DFT results

With SCAN, we obtain for cubic MgLaCuZn (#216) a density of states within about 0.2 eV of the Fermi level of 0.490 states/eV per atom and a mean Fermi velocity of 4.641 10⁵ m/s.
With WC, we obtain for cubic PdZn2 (#225) a density of states within about 0.2 eV of the Fermi level of 0.312 states/eV per atom and a mean Fermi velocity of 10.86 10⁵ m/s.